{"formula": "amorphous HfO2 with 6.7 OH per nm²", "case": "HfCl4 adsorbed on a full inhibitor layer of FC6H4NH2 (bound by FC6H4NH2 + OH* → C6H5NF* + H2O; 3.3 per nm²), 1.19 nm² cell", "xc": "transition-state theory on optB88-vdW//r2SCAN+rVV10", "remark": "not checked against measurements; it binds more strongly between the inhibitors; one patch of a glass that a learned potential made; rates may be too high at low temperature; with estimated vibrations", "Arrhenius activation energy of molecular desorption at 250 °C [eV]": 0.81, "log10 of the rate constant for non-dissociative desorption in s⁻¹ at 150 °C": 8.6, "log10 of the rate constant for non-dissociative desorption in s⁻¹ at 250 °C": 10.4, "log10 of the rate constant for non-dissociative desorption in s⁻¹ at 350 °C": 11.7}